{"formula": "AlIn4GaSe6", "case": "nanosheet", "xc": "MACE-MPA-0+D3(BJ) (machine-learned potential)", "remark": "doubtful: the cell and its end members may not have kept one structure", "enthalpy of mixing from the two-dimensional end members In5GaSe6 and Al5GaSe6 of the same structure type [meV per atom]": 2.091}
{"formula": "Al4InGaSe6", "case": "nanosheet", "xc": "r²SCAN", "enthalpy of mixing from the two-dimensional end members In5GaSe6 and Al5GaSe6 of the same structure type [meV per atom]": -5.159}